Calculated properties

tetragonal TlInTe2 [I4/mcm], neutral In vacancy by r2SCAN+rVV10 (remark: unsure) -> net magnetic moment of the vacancy supercell relative to the pristine supercell 0.00 Bohr magnetons
AgCuGa2O4 [P-6m2], (20-21) surface by r2SCAN+rVV10 (remark: may be polar) -> surface formation energy 1.29 J/m²
silicon monotelluride (SiTe) [R3m], (0001) slab by r2SCAN+rVV10 -> surface formation energy 0.36 J/m²
In₃₂O₄₇Se [C2] by r2SCANh -> net spin moment 0.00 μB per atom
CrNbSe₅ [P2₁/m] by r2SCAN+rVV10 -> layer exfoliation energy 27.39 meV Å⁻²
Y₂Zn₁₅Ga₂ [R3̄m] by r2SCAN+rVV10 -> enthalpy of formation -0.28 eV per atom
Sr2Bi2O2S3 [C2/m] by r²SCAN -> optical dielectric constant calculated with r2SCAN 7.03
Ca2Pd6Sb [R-3m] by r²SCAN -> atomic volume 19.1 Å^3/atom
AgPdO₂ [Pmmm] by r²SCAN -> atomic volume 13.6 Å^3/atom
Nb₂W₃(116) slab [I4/mmm] by r²SCAN -> surface formation energy 3.33 J/m²
TiWRe [Cmcm] by r2SCAN+rVV10 -> G 140 GPa, Young's modulus of elasticity 358 GPa
Mg₂Ag₅Cd₅ [C2/m] by r²SCAN -> enthalpy of formation -0.10 eV per atom
Cs₂BaCl₄ [I4̄2d] by an estimate of Ce³⁺'s light (r2SCAN+U ΔSCF and a learned potential's force constants) -> estimated ΔE_Stokes(Ce³⁺) 0.07 eV, estimated PL linewidth of each Ce(III) doublet component at T = 300 K 105 meV
Zn₂Sn₂Sb₃P [C2] by r2SCAN+rVV10 -> volumetric mass density 5.54 g/cm^3, decomposition energy ΔEd (compound minus competing phases) 21 meV atom⁻¹, cohesive energy of the solid 2.89 eV per atom
Ta₃Al₂N [P4₁32] by PBEsol -> volumetric mass density 11.95 g/cm^3, decomposition energy ΔEd (compound minus competing phases) -16 meV atom⁻¹, DOS at EF 0.29 per eV per atom
Nd₅Ni₂Sb(001) slab [I4/mcm], nonmagnetic calculation by r²SCAN -> work function 3.60 eV
SiSeS [P2₁/c] by G₀W₀@r2SCAN (with r2SCAN's spin-orbit coupling added) -> calculated minimum direct band gap (G0W0+SOC) 4.50 eV, calculated G0W0+SOC direct–fundamental gap difference 0.05 eV
LuPt₂Cu₃(112̄1) slab [P6/mmm] by r2SCAN+rVV10 -> surface formation energy 1.92 J/m²
CsPrSe2 [R-3m], interstitial Cl by the study of a defect in HSE06 (with r2SCAN+rVV10's lattice and size correction) (remark: 4f levels left out) -> donor ionisation energy EC − ED calculated with HSE06 1.59 eV, defect acceptor charge transition level (CTL) relative to EV from the HSE06 hybrid functional 1.03 eV, HSE06 trap depth of the deepest defect level, relative to the nearest band edge 1.03 eV
TiSnO₄ [Cmmm], substitutional vanadium impurity at the Ti site by r2SCAN, against HSE06's band edges -> donor ionization energy ΔED from the conduction band edge 1.55 eV, depth of the deepest V level 1.55 eV, acceptor ionization energy ΔEA from the valence band edge 2.64 eV
Ra₅YO₆ [C2/m] by r²SCAN -> compression modulus 70 GPa
Y₃Ni₂Al₉(123) slab [Immm], nonmagnetic calculation by r²SCAN -> work function 4.09 eV
Nb₃Ru₄Zn(312) slab [P4/mmm] by r²SCAN -> surface formation energy 2.52 J/m²
Na₂SnBi(101) slab [P4/mmm] by r2SCAN+rVV10 -> surface formation energy 0.45 J/m²